Calculated properties

At the mBEEF level, FeNi3 (I4/mmm, No. 139) shows an electronic density of states near the Fermi level (within about 0.2 eV) of 0.780 states/eV per atom, an average v_F of 2.972 10⁵ m/s, a spin polarisation in the vicinity of the Fermi level of -65.40 % and a maximum atom-resolved spin moment of 3.072 Bohr magnetons. In the lab, FeNi3 (Pm-3m) shows an ordered moment of 3 μB (for Fe, ordered alloy, approximate value, neutron scattering). At the DFT-r2SCAN level, ordered Mg0.25Hg0.75S (R3m, No. 160) shows a mean atomic volume of 25 Å³ per atom.